Calculated properties

* a single Si adatom on Al(111): PBEsol (remark: not checked against measurements) adatom adsorption energy, E_ads = E(slab+atom) − E(slab) − E(atom) -4.351 eV
* pristine Mo(110), O atom (bonded to C; one of 3 alike) of intact adsorbed W(CO)6, θ = 0.89 nm⁻²: r2SCAN+rVV10 (remark: partly dissociated, with a bond stretched by over 18%) oxygen–carbon bond length 1.14 Å, height above the topmost non-hydrogen atom of the adsorbate-free surface 4.3 Å
* gas-phase dissociation SbEt3⁺ → SbEt2 + C2H5⁺: ωB97M-V//ωB97X-D3(BJ) (remark: not checked against measurements) ΔE_diss(0 K) 2.81 eV
* wet-etch step in which aqueous HF₂⁻ breaks the Ge-O bond of the GeO₂ cluster model GeF₃-OGe(OH)₃, 3 additional explicit water molecules, 1 M etchant, associative mechanism: LC-ωPBE-D3(BJ)/SMD//B3LYP-D4 (remark: this method missed its lab check; the change with temperature is unreliable) log10 of the pseudo-first-order Eyring rate constant per bond in s⁻¹ at 80 °C and 1 mol/L etchant 6.0
* the reaction Ti(N(CH3)2)2CpN* + H* → Ti(N(CH3)2)CpN* + HN(CH3)2* on N/Ti-terminated TiN(100): rev-vdW-DF2 titanium-nitrogen distance in the activated complex (bond being broken) 2.88 Å, transition-state N–H distance for the bond being formed 1.42 Å, transition-state imaginary-mode wavenumber with immobile slab atoms, sign dropped 992 cm⁻¹, net Bader charge of the adsorbate at the transition state -0.79 e, change in forward activation energy on including zero-point energy 0.02 eV
* solution-phase reaction H₂O + Si(GeH₃)(OSiH₃)₃ → Si(OH)(OSiH₃)₃ + GeH₄ (solvent: water), 1 mol dm⁻³ in pure water, undissociated forms, no explicit solvent: PBE0-D3(BJ)/SMD//B3LYP-D4 (remark: checked against only a few measurements) Gibbs free energy of reaction at 25 °C -95.1 kJ mol⁻¹
* alpha-cristobalite SiO₂ (101) surface, single silanol coverage 4.9 /nm², reaction O-H* + SiPh(OMe)3 → O-Si(OMe)3* + C6H6 (first ligand exchange), surface cell area 1.63 nm²: HSE06-D3(BJ)//r2SCAN+rVV10 (remark: r2SCAN+rVV10 missed its lab check on barriers) activation barrier from the adsorbed state 1.79 eV, E_TS relative to separated reactants 0.60 eV, barrier for the back reaction of the adsorbed products 2.86 eV, overall barrier height, largest energy difference between any state and a later, higher one, counting desorption 1.79 eV
* F/Si(100), coverage 5.1 F nm⁻², adsorbed on the clean p(2×2) buckled-dimer reconstruction, surface unit cell of 1.18 nm²: HSE06//r2SCAN+rVV10 (remark: r2SCAN+rVV10 missed its lab check on level shifts) HOMO level of the slab relative to vacuum -6.58 eV, lowest empty electronic level of the slab, measured from vacuum -5.22 eV